KHSi2O5 (space group Pnma) by r2SCAN -> electrons per atom (filled shells, O 2p) 5.2, band centre from the valence band top (filled shells, O 2p) -2.45 eV
ScMg3Ni4 (space group P4/mmm) by r2SCAN -> electrons per atom (filled shells, Sc 3d) 2.0, band centre from the Fermi level (filled shells, Sc 3d) -2.25 eV, electrons per atom (filled shells, Ni 3d) 9.0, band centre from the Fermi level (filled shells, Ni 3d) -1.86 eV
La2PtCuSi4 (space group Amm2) by r2SCAN -> electrons per atom (filled shells, Cu 3d) 9.6, band centre from the Fermi level (filled shells, Cu 3d) -3.90 eV, electrons per atom (filled shells, Si 3p) 2.8, band centre from the Fermi level (filled shells, Si 3p) -3.46 eV
LiPd3Al (space group Cmcm) by r2SCAN -> electrons per atom (filled shells, Pd 4d) 9.4, band centre from the Fermi level (filled shells, Pd 4d) -3.12 eV, electrons per atom (filled shells, Al 3p) 2.1, band centre from the Fermi level (filled shells, Al 3p) -3.68 eV
ErPt4In (space group F-43m) by r2SCAN -> electrons per atom (filled shells, Er 5d) 2.1, band centre from the Fermi level (filled shells, Er 5d) -3.51 eV, electrons per atom (filled shells, Pt 5d) 8.9, band centre from the Fermi level (filled shells, Pt 5d) -3.56 eV, electrons per atom (filled shells, In 5s) 1.3, band centre from the Fermi level (filled shells, In 5s) -5.65 eV
W3Mo5 (space group Pmm2) by r2SCAN -> electrons per atom (filled shells, W 5d) 4.9, band centre from the Fermi level (filled shells, W 5d) -3.16 eV, electrons per atom (filled shells, Mo 4d) 5.2, band centre from the Fermi level (filled shells, Mo 4d) -3.00 eV
Ba3MgTiWO9 (space group P63mc) by r2SCAN -> electrons per atom (filled shells, Ba 5p) 5.9, band centre from the valence band top (filled shells, Ba 5p) -10.55 eV, electrons per atom (filled shells, Ti 3d) 2.1, band centre from the valence band top (filled shells, Ti 3d) -2.52 eV, electrons per atom (filled shells, W 5d) 3.1, band centre from the valence band top (filled shells, W 5d) -4.29 eV
Y3Ni2Sn7 (space group Cmmm) by r2SCAN -> electrons per atom (filled shells, Sn 5p) 2.8, band centre from the Fermi level (filled shells, Sn 5p) -3.36 eV